Computed values

La on W's site in amorphous Ni55W45, mean over sites by r²SCAN (remark: not checked against measurements; a learned potential made the glass; only 1 site gave a value) => substitution energy (against bulk La and bulk W) 1.50 eV
gas-phase ion-pair formation e⁻ + Co(CO)2(NO)(PMe3) → Co(CO)(NO)(PMe3)⁻ + CO⁺ + e⁻ by ωB97M-V//ωB97X-D3(BJ) (remark: not checked against measurements; spin-contaminated) => thermochemical threshold energy at 0 K 14.76 eV
the gas-phase dissociative ionization e⁻ + BBr3(NHMe2) → BBr2(NHMe2)⁺ + Br + 2 e⁻ by PBE0-D3(BJ)//ωB97X-D3(BJ) (remark: not checked against measurements) => thermochemical threshold energy at 0 K 9.45 eV
SiH2I2* → SiH2I* + I* over RuSi(110) in the CsCl structure type, Ru/Si-terminated, carrying 6.2 CO/nm², 0.97 nm² cell by harmonic transition-state theory on r2SCAN+rVV10//rev-vdW-DF2 (remark: the same calculation in rev-vdW-DF2 missed its lab check on clean surfaces' barriers; it may split as it lands; the saddle has no imaginary mode on a rigid slab) => log10 of the forward rate constant in s⁻¹ (200 °C) -0.4, log10 of the forward rate constant in s⁻¹ (300 °C) 1.8, log10 of the forward rate constant in s⁻¹ (400 °C) 3.4
O vacancy with 2 H atoms added near the interface between Al2O3 and GaN(0001), 0.8 Å into the amorphous Al2O3 from interface 1, the Ga face, (0001), of GaN against Al2O3 by HSE (remark: one site in one model; not checked against measurements) => binding energy (positive if bound) relative to 2 free H atoms (charge +1 before and after) 3.43 eV, binding energy (positive if bound) relative to 2 free H atoms (charge 0 before and after) 4.62 eV, binding energy (positive if bound) relative to 2 free H atoms (Fermi level at the CBM of GaN) 4.62 eV
amorphous In-Ga-Zn oxide (In:Ga:Zn = 1:2:1), Ga atom (with a share of the trapped electrons; neighbours O at 1.85, 1.95 and 1.95 Å; nearest metal Ga at 2.46 Å; 6.24 Å from the defect) at interstitial H (charge -1; as a hydroxyl; nearest metals In at 2.7 Å, In at 2.9 Å, Ga at 3.1 Å, Ga at 3.2 Å and In at 3.2 Å) by r²SCAN (remark: a learned potential made the glass; metals trap two of the electrons, and in HSE06 such forms are almost never as stable as charge +1; includes a lasting rearrangement of the glass) => gain of s electrons in the atom's sphere (relative to the same atom without the defect) 0.10
non-crystalline In-Zn oxide of metal composition In:Zn = 2:1, O atom (bonded to 3 In and 1 Zn; 3.76 Å from the defect) at an O vacancy holding one H (charge +1; as H on metal; the missing O was bonded to 2 In and 2 Zn; nearest metals Zn at 2.2 Å, Zn at 2.3 Å, In at 2.3 Å, In at 2.6 Å and In at 3.0 Å) by r²SCAN (remark: such values missed their lab check; a learned potential made the glass) => quadrupole coupling C_Q of ¹⁷O -3.56 MHz, field-gradient asymmetry η 0.72
O interstitial (O_i) near the interface, m-ZrO2(001) on a-SiO2, 2.4 Å into the monoclinic ZrO2 from interface 1, bonded to 1 O at charge +2, bonded to 1 Si + 1 Zr at charge -2 by r²SCAN (remark: one site in one model; a metastable level in HSE06; the defect moves or rebonds away from this site; the same calculation in HSE06 missed its lab check) => transition level above valence band of monoclinic ZrO2 (+1/0) 0.45 eV, transition level above valence band of monoclinic ZrO2 (0/-1) 1.59 eV, transition level above valence band of monoclinic ZrO2 (-1/-2) 1.34 eV